First-principles data

Calculations on CHCHC(O)CHCC_ads on rhodium (211) with rev-vdW-DF2 yield a shortest bond from adsorbate C to surface Rh of 1.94 Å, a shortest bond from adsorbate O to surface Rh of 2.12 Å, a longest C-C bond length within the adsorbate of 1.47 Å and a C-O bond length within the adsorbate of 1.30 Å.